Compound	Symmetry	System	Functional	Remark	Result
MoV10	C2/m, No. 12	(0 0 1) facet, 16.8 Å thin film	r²SCAN+SOC	-	electronic DOS in a window of about ±0.2 eV centered on the Fermi energy 1.450 states/eV per atom
Cs2NaScH6	-	(110) film, about 9 Å thick, with F for the outermost H	HSE06	-	ionisation energy 6.0 eV
Br6MnNa2Pb	R3, No. 146	neutral vacancy on the Br sublattice (VBr) (site 1 of 2), pure-element reservoirs, 30-atom supercell	HSE06	doubtful: it includes the strain energy of another functional's geometry	formation enthalpy 3.3 eV
Ag5NiPt2	Cmmm, No. 65	-	HSE06	-	volume per atom 16 Å3/atom